Simulation summary

When zeta-dimanganese nitride is calculated with r2SCAN, the heat of formation is -0.4 eV per atom. We ran r2SCAN+rVV10 on EuIF in P4/nmm and found that its heat of formation is -3.1 eV per atom. When CaFeCo2B2 in Cmmm is calculated with r2SCAN, the heat of formation is -0.2 eV per atom. When Tl7Ga2Cl11 in P1 is calculated with PBE, the heat of formation is -1.1 eV per atom. When Ba2CdBeTe4 in I-42m is calculated with r2SCAN+rVV10, the heat of formation is -1.2 eV per atom. When Ca2HfTiO6 in P21/c is calculated with r2SCAN, the heat of formation is -3.5 eV per atom. When TlAuI4 in P21/c is calculated with r2SCAN+rVV10, the heat of formation is -0.3 eV per atom. We ran r2SCAN on Be3BrF5 in C2 and found that its heat of formation is -3.1 eV per atom. We ran r2SCAN on MgRu2ZnGa2Ge2 in Pmn21 and found that its heat of formation is -0.3 eV per atom. When Nb2Mo2O11 in C2 is calculated with r2SCAN, the heat of formation is -2.5 eV per atom. When NaCaLaF6 in P3 is calculated with HSE06, the heat of formation is -3.9 eV per atom. When Cr3AlC in Pm-3m (without spin polarization) is calculated with r2SCAN, the heat of formation is 0.1 eV per atom.